Formula	Symmetry	Case	Method	Result
TiCo<sub>3</sub>Ga<sub>4</sub>	P4/mmm	-	PBEsol	density of states within about 0.2 eV of the Fermi energy 0.505 states/eV per atom; Hill-averaged shear modulus G<sub>H</sub> 84.65 GPa; Young's modulus (Voigt–Reuss–Hill average) 218.6 GPa; elastic constant C<sub>11</sub> 264.9 GPa; elastic constant C<sub>12</sub> 119.2 GPa; elastic constant C<sub>13</sub> 146.3 GPa
Mg4RhPd2Au	R-3m	-2% uniaxial strain along [0001]	HISS+SOC	density of states within about 0.2 eV of the Fermi energy 0.350 states/eV per atom; strain energy per atom 3.587 meV/atom; uniaxial stress (tension positive) -3.527 GPa
ZnLaYAl	F-43m	-	r2SCAN	density of states within about 0.2 eV of the Fermi energy 0.699 states/eV per atom; mean Fermi speed 3.418 10⁵ m/s; unscreened plasma energy averaged over polarisation directions 3.247 eV; ρ × λ (directional average) 20.00 10⁻¹⁶ Ω m²
AuBeAs	P6<sub>3</sub>mc	-	BEEF-vdW	density of states within about 0.2 eV of the Fermi energy 0.086 states/eV per atom; elastic constant C<sub>11</sub> 100.5 GPa; elastic constant C<sub>12</sub> 146.2 GPa; elastic constant C<sub>13</sub> 38.79 GPa; elastic constant C<sub>33</sub> 97.02 GPa; elastic constant C<sub>44</sub> 21.85 GPa